Calculated properties

| Crystal | Case | Theory | d(O–H) of the most positively charged hydrogen [angstrom] | Zero-point energy (ZPE) [kJ/mol] | CN of Cu |
|---|---|---|---|---|---|
| [CuF3(OH)]²⁻ in aqueous solution | square planar, doublet | B3LYP-D4/C-PCM with no outer waters | 0.969 | 44.4 | 4 |